Simulation summary

compound; case; functional; remark; result
the gas-phase dissociation ZrClBr3⁺ → ZrBr3⁺ + Cl; -; ωB97M-V//ωB97X-D3(BJ); not checked against measurements; dissociation energy at 0 K 2.17 eV
GaCl3 adsorbed on TiN(111), with a full layer of NH in the places of the next N; coverage 1.08 per nm², intact; r2SCAN+rVV10; an idealized termination; "deformation energy of the surface 1.14 eV; deformation energy of the adsorbate 1.05 eV; interaction energy of the deformed adsorbate and surface -3.99 eV; nonlocal dispersion term of the adsorption energy -0.44 eV; zero-point energy change on adsorption 0.03 eV; highest harmonic wavenumber of the adsorbate 366 cm-1"
interstitial hydrogen in amorphous indium gallium zinc oxide (In:Ga:Zn = 1:4:1); -; DD-PBE0; "a learned potential made the glass; the activation energy is too high, to judge by measurements"; standard deviation over samples of the long-range migration barrier from the deepest site (charge +1) 0.13 eV
Pbcn-phase HfO₂ with Sc substituting 6.25% of the cations, compensated by O vacancies at 1.56% of O sites; stress-free, one quasi-random Hf30Sc2O63 cell; HSE06 on r2SCAN+rVV10 geometries; not checked against measurements; computed band gap (counting any defect levels) 5.3 eV
bare β-Si3N4(0001); C atom (bonded to H and 2 C, and to Si of the surface) of intact adsorbed acetylacetone (enol), coverage 0.67 per nm²; PBEsol ΔSCF on r2SCAN+rVV10 geometries; "not checked against measurements; the surface is metastable, as it has a lower form; at best metastable, as a reacted form is lower"; core-level C 1s binding-energy shift (relative to C bonded to H and 2 C in gaseous Hacac) 0.76 eV
gas-phase dissociative electron attachment e⁻ + ZrCpH2 → ZrH2⁻ + Cp; -; ωB97M-V//ωB97X-D3(BJ); not checked against measurements; thermochemical threshold energy at 0 K 4.01 eV
ferroelectric Pca2_1 Hf₀.₅Zr₀.₅O₂(001) film sandwiched between W(110) electrodes under short-circuit conditions; 8 cation planes thick, ordered alloy, bcc W strained to fit the film, abrupt single-domain model, polarization counted from cubic fluorite, with Y in place of all the outermost cations and 1/2 O removed for each outermost cation at its top interface, polarized toward the top interface, at the interface that the polarization points toward; r2SCAN+rVV10; "not checked against measurements; the film reconstructed here"; "areal density of contacts from the film's O to the electrode's W 8.8 per nm²; shortest length of contacts from the film's O to the electrode's W 1.97 Å; mean length of contacts from the film's O to the electrode's W 2.19 Å; areal density of contacts from the film's Y to the electrode's W 34.1 per nm²; shortest length of contacts from the film's Y to the electrode's W 2.95 Å; mean length of contacts from the film's Y to the electrode's W 3.55 Å"
surface reaction CH₄_ads → CH₃_ads + H_ads on single-crystal Rh(111); -; harmonic transition-state theory on r2SCAN+rVV10//rev-vdW-DF2; "the same calculation in rev-vdW-DF2 missed its lab check on barriers; the slab's lower magnetic state isn't used"; "log10 of the forward rate constant in s⁻¹ (200 °C) 6.3; log10 of the forward rate constant in s⁻¹ (300 °C) 7.1; log10 of the forward rate constant in s⁻¹ (400 °C) 7.7; log10 of the backward rate constant in s⁻¹ (300 °C, per site at unit coverages) 6.9; log10 of the reaction probability per collision from the gas (300 °C) -3.6"
amorphous SiO2 with 4.1 OH per nm²; etch step (*O)2SiF(OH) + HF(g) + H2O(g) → (*O)2SiF2 + H2O(g) + H2O(g) (HF replacing OH, with H2O as the proton's relay), at a site where one Si atom starts bonded to F at 1.59, O at 1.59, O at 1.61, O at 1.63 Å, 1.45 nm² cell; r2SCAN+rVV10; "one patch of a glass that a learned potential made; one site of one small amorphous model; the reference surface relaxed to a lower form; the saddle covers only part of the step; the surface is metastable, as it has a lower form"; "Bader charge of the reacting Si atom at the transition state 3.37 e; Bader charge of the reacting F atom at the transition state -0.83 e"
dissociation of rearranged CH₂BrI⁺ into CH₂I and Br⁺ in the gas phase; -; ωB97M-V//ωB97X-D3(BJ); not checked against measurements; dissociation energy at 0 K 4.93 eV
ZnO; silicon incorporated on the zinc sublattice complexed with tin incorporated on the zinc sublattice, charge +2, atom: Si with 4 O at 1.62 to 1.67 Å, part of the defect; r2SCAN ΔSCF; "such values missed their lab check; the frozen core may make Si's shifts 10 to 20% too large"; "core-level Si 2p binding-energy shift (relative to Si on Zn's site at charge +2) -0.26 eV; initial-state part of the Si 2p shift (relative to Si on Zn's site at charge +2) -0.23 eV; final-state (screening) part of the Si 2p shift (relative to Si on Zn's site at charge +2) -0.03 eV"
gaseous AlMePh; name: methyl(phenyl)aluminium; ωB97X-D3(BJ); -; zero-point energy 3.448 eV
(001) CuCl₂; reaction Cu(acac)* + Cl* + Hacac(g) → Cu(acac)2* + HCl(g) at a top Cu atom (originally bonded to 4 Cl), 1.67 nm² cell; HSE06-D3(BJ)//r2SCAN+rVV10; "not checked against measurements; a lower magnetic state may exist; a state is an ion pair, not a neutral adsorbed molecule; a state may be metastable; an electron also moves, which the equation doesn't show; its electronic state is in doubt"; reaction energy of the ligand's uptake 1.40 eV
Sr-doped tetragonal (P42/nmc) Hf₀.₅Zr₀.₅O₂ with Sr on 6.25% of cation sites and compensating vacancies on 3.12% of O sites; clamped to the polar phase's (111) plane at +2% biaxial strain, in its own lowest orientation, one quasi-random Hf15Zr15Sr2O62 cell; r2SCAN+rVV10; the tetragonal cell is distorted, and is tetragonal only on average; "effective coordination number of O 3.4; mean bond length of O 2.154 Å"
the gas-phase addition Ta((CH3)3CN)(N(CH3)2)3 + BH3 → TaH(BH2NC(CH3)3)(N(CH3)2)3; -; ωB97X-D3(BJ); -; "reaction entropy at 298 K and 1 bar -174.8 J/(mol K); zero-point contribution to the reaction enthalpy 18.3 kJ/mol"
the gas-phase dissociation (SiMe2O)3 → C5H15O3Si3 (SMILES C[Si]1O[Si](C)(C)O[Si](C)(C)O1) + CH3; parent molecule: hexamethylcyclotrisiloxane; ωB97M-V//ωB97X-D3(BJ); not checked against measurements; bond dissociation energy at 0 K 4.18 eV